Simulation summary

With r²SCAN+rVV10, we obtain for As5H3S4 [P1, #1] a shear modulus of 4 GPa and a Young's modulus of 11 GPa.